{"formula": "F_O in amorphous In-Ga-Zn-O (In:Ga:Zn = 3:1:1)", "case": "O site with Ga–O = 1.83 Å and In–O = 2.07, 2.20 Å before defect formation", "xc": "DD-PBE0", "remark": "a learned potential made the glass; not checked against measurements; one site in one model", "Fermi level, counted upwards from the conduction band minimum, at which the ion takes two electrons and parts into a neutral O vacancy and a distant ion (charge +1) [eV]": 0.14}
{"formula": "cubic TaC", "sg": "Fm-3m, cubic", "case": "vacancy-assisted Sb migration, substitutional on the Ta site, paired with a Ta vacancy, chemical potentials limited by the elemental phases or spontaneous vacancy formation, competing compounds neglected", "xc": "PBEsol on r²SCAN geometries", "remark": "the same calculation in r2SCAN missed its lab check; diffusion in real samples may be far faster", "activation energy of diffusion with equilibrium vacancies (Ta-rich) [eV]": 8.54, "activation energy of diffusion with equilibrium vacancies (C-rich) [eV]": 8.11}